Task: estimate the GFN1-xTB (tight binding) result for SiGe [Fm-3m].
Answer: mean atomic volume 18.4 Å³/atom

Q: What does PBEsol give for ordered AlAs0.5Sb0.5 [R3m, #160] (+1.6% biaxial strain in the (10-10) plane)?
A: The length of lattice vector c is 20.90 Å, the density is 3.912 g/cm3, the nearest-neighbor distance averaged over all atoms is 2.533 Å, the distance from antimony to the closest atom in its first coordination shell is 2.622 Å, the maximum first-shell Sb–neighbour separation r_max is 2.693 Å and the relative change in the (10-10) interplanar spacing is -1.069 %.

Task: estimate the PBEsol result for Mg2PdAg [P4/mmm].
Answer: mean atomic volume 16.6 Å³/atom

Q: What does vdW-DF give for Ag4NCl [P-6m2] (on the lattice of Na4NCl)?
A: The calculated band gap is 0.00 eV.

Q: What does HSE06@PBE give for MgCd2ZnTe4 [Cm, #8] (+1% uniaxial strain along [001])?
A: The calculated band gap is 1.70 eV.

Q: What does LAK give for In2AlAs3 [I-4m2, #119]?
A: The mean atomic volume is 27.7 Å³/atom.

Q: What does r2SCAN give for Hf2Zr5N7 [C2/m, #12] (C2/m order with 33% unlike pairs)?
A: The density is 9.078 g/cm3, the nearest-neighbor distance averaged over all atoms is 2.259 Å, the unit-cell edge length a is 10.71 Å, the length of lattice vector b is 3.228 Å, the length of lattice vector c is 9.690 Å and the β (conventional cell) is 95.66 °.

Task: estimate the PBE0@PBE result for ordered Ga0.5Al0.5N [Cm, #8].
Answer: calculated band gap 4.98 eV